First-principles data

HfO2 in Pca21, La on Hf's site next to Mg on Hf's site, charge 0, spin 1/2, about C1 symmetry, nucleus: O with 2 Hf at 2.03 Å and 1 La at 2.37 Å, 2.54 Å from the atom with the most spin
functional: DD-PBE0 on HSE06 geometries
remark: the electron may be partly the host's own; the sign means little, as η is near 1
quadrupole coupling eQVzz/h of ¹⁷O: 1.06 MHz

monoclinic zirconium(IV) oxide, nearest-neighbor Mg_Zr–Nb_Zr pair, charge -2, spin 1/2, about C1 symmetry, nucleus: O with 1 Zr at 1.98 Å, 1 Nb at 1.99 Å and 1 Mg at 2.16 Å, 1.99 Å from the atom with the most spin
functional: HSE06 hybrid DFT
remark: the sign means little, as η is near 1
quadrupole coupling eQVzz/h of ¹⁷O: -1.68 MHz
field-gradient asymmetry η: 0.99

alpha-aluminum(III) oxide in R-3c, no. 167, nearest-neighbor Hf_Al–Si_Al pair, charge -1, spin 1/2, about C3 symmetry, nucleus: O with 4 Al at 1.83 to 1.99 Å, 4.14 Å from the atom with the most spin, mean of 3 alike
functional: r2SCAN on HSE06 geometries
remark: this charge is never the stable one
quadrupole coupling eQVzz/h of ¹⁷O: 2.03 MHz
net spin on the atom (in its Voronoi cell): 0.003 electrons

quartz (silicon(IV) oxide) in P3221, no. 154, nearest-neighbor Al_Si–Sn_Si pair, charge +1, spin 1, about C1 symmetry, nucleus: O with 1 Si at 1.68 Å and 1 Al at 1.79 Å, 2.76 Å from the atom with the most spin
functional: r2SCAN on HSE06 geometries
remark: HSE06, which gave the structure, may spread the hole too far
quadrupole coupling eQVzz/h of ¹⁷O: -8.08 MHz
net spin on the atom (in its Voronoi cell): 0.554 electrons